Calculations on the CrBaTeO$_{6}$(10$\bar{1}$) surface [C2, No. 5] with r2SCAN yield a VBM depth below vacuum of 5.05 eV.
With PBEsol, we obtain for Tl$_{8}$Au [I4/mmm, No. 139] a formation energy of 0.03 eV atom⁻¹.
With r2SCAN+rVV10, we obtain for InCo$_{4}$As$_{3}$ [P$\bar{6}$m2, No. 187] a largest atom-resolved magnetic moment of 1.14 μ_B, a saturation magnetization of 0.00 T, an absolute spin polarisation at the Fermi level of 0.00 % and an energy gain of the FM state over the most stable alternative spin configuration of -17 meV per magnetic atom.
With r2SCAN+D4, for the best-conducting or the mean polarisation, we obtain for BiY$_{4}$Te$_{3}$ [R$\bar{3}$m, No. 166] a lowest plasmon energy (best-conducting or mean polarization) of 1.59 eV.